MnRhP (P-62m) by HSE06 hybrid DFT => ΔEf -0.83 eV per atom
silver manganese tin sulfide Ag2MnSnS4 (I-4) by optB88-vdW (remark: doubtful: it includes the strain energy of another functional's geometry) => ΔEf -0.45 eV per atom
Fe5Mn3 (I4/mmm) by BLYP (remark: doubtful: it includes the strain energy of another functional's geometry) => ΔEf 0.09 eV per atom
Th3P4-type La3Te4 by MACE-MPA-0 (machine-learned potential) => ΔEf -1.65 eV per atom
WMo3S4Se2Te2 (P3m1), P3m1 order with 8% unlike pairs by rev-vdW-DF2 => ΔEf -0.69 eV per atom
calcium rhodium phosphide Ca2Rh3P (R-3m) by DFT-LDA (remark: doubtful: it includes the strain energy of another functional's geometry) => ΔEf -0.77 eV per atom
intermetallic AuAg4NiSn2 (Amm2) by GGA-PBEsol => ΔEf -0.02 eV per atom
intermetallic Co3Ni4 (C2/m) by r2SCAN meta-GGA => ΔEf -0.01 eV per atom
BaRhBiO6 (P-31c) by r2SCAN meta-GGA => ΔEf -1.43 eV per atom
intermetallic Au3Sn4 (C2/m) by GGA-PBEsol => ΔEf -0.19 eV per atom
Hf2OBr5 (I4/mmm) by SevenNet-l3i5 (machine-learned potential) => ΔEf -1.61 eV per atom
BaCa2Zn2CdIn (R3m) by LAK (remark: doubtful: it includes the strain energy of another functional's geometry) => ΔEf -0.29 eV per atom